crystal	space group	case	method	remark	result
O₃I	P1̄	-	SevenNet-l3i5 (machine-learned potential)	doubtful: it includes the strain energy of another functional's geometry	E_f -0.1 eV/atom
Pb₃CdTe₄	R3̄m	(112̄0) slab, 4.5 Å film	DFT (PBEsol)	-	E_surf 0.2 J/m²
BAs	P6₃/mmc	2D form, 2 layers	r2SCAN meta-GGA	-	E_vac − E_VBM 5.2 eV
Si₂GeO₆	C222	-	DFT (PBEsol)	doubtful: the cell and its end members may not have kept one structure	E_mix (ref. SiO₂ and GeO₂, both P6422) 4.018 meV atom⁻¹
cubic CdTe	-	(110) slab, 13.8 Å film	DFT (PBEsol)	-	E_surf 0.3 J/m²
AlAs	-	(110) film, about 14 Å thick, with Sb for the outermost As	DFT (PBEsol)	-	E_vac − E_VBM 4.8 eV
Pb₅SSe₄	Immm	-	DFT (PBE)	-	incompressibility 48 GPa
Al₂SeS	-	neutral Al-site vacancy (next to 1 Al and 3 Se) in a sheet, 36-atom cell, from the pure elements	DFT (PBEsol)	-	E_form 2.5 eV
Li₄OI₂	I4/mmm	2D form, 1 layer	PBE+D3(BJ)	-	average nearest-neighbour interatomic distance 2.180 Å; thickness between the outermost atoms 4.780 Å; lattice parameter along the a axis 3.985 Å
Cu₄OS	P4̄3m	-	PBE+U	-	CBM effective mass 0.48 m_0
Ta₂O₅	Cmmm	neutral Ta-site vacancy, 28-atom cell	DFT (PBE)	-	mean outward relaxation of the nearest neighbours around the defect -0.081 Å; largest atomic shift in the host crystal 1.290 Å
K₄ZnP₂	R3̄m	(112̄0) slab, 5.6 Å film	r2SCAN meta-GGA	-	E_vac − E_VBM 2.0 eV